Simulation summary

compound & symmetry & case & theory & remark & result \\
\hline
In$_{2}$NbTa$_{5}$ & I4/mmm, no. 139 & - & vdW-DF-cx & - & DOS near E$_{F}$ (about ±0.4 eV) 0.593 states/eV per atom \\
Ge$_{3}$Si & Cmcm, no. 63 & neutral silicon-on-germanium antisite (next to 4 Ge), supercell of 32 atoms & HSE06 & - & calculated maximum gap around the Fermi energy 0.867 eV; calculated HOMO-LUMO gap 0.867 eV \\
Rb$_{4}$SSe & P4/mmm, no. 123 & (101) slab, 9.0 Å thick film & r2SCAN+D3(BJ) & - & ionization potential 3.05 eV \\
ZnHgCd$_{2}$Se$_{4}$ & Amm2, no. 38 & aluminum atom occupying a cadmium lattice site, substitution level 1/8 & SevenNet-0+D3(BJ) (machine-learned potential) & - & substitution energy E$_{sub}$ -0.78 eV \\
La3NiAlS7 & P63 & As substituting for S (site 3 of 3), 1 in 28 & r²SCAN & not the ground state & net magnetic moment of the simulation cell (spin only) 7 Bohr magnetons; largest local spin magnetic moment μ$_{spin}$ 1.418 Bohr magnetons \\
CuSbS & Pnma & (010) surface, 7.9 Å film & PBEsol+D3(BJ) & doubtful: it includes the strain energy of another functional's geometry & surface energy γ 0.87 J m-2 \\
hexagonal GeO$_{2}$ & - & lithium atom occupying a germanium lattice site, substitution level 1/9 & DD-r2SCANH & - & calculated HOMO-LUMO gap 4.048 eV; net magnetic moment of the simulation cell (spin only) 3 Bohr magnetons; largest local spin magnetic moment μ$_{spin}$ 0.826 Bohr magnetons \\
TiCdTeO$_{6}$ & P312, no. 149 & (11$\bar{2}$0) slab, 10.3 Å thick film & r2SCAN+D3(BJ)-ATM & - & conduction band minimum below the vacuum level 5.33 eV \\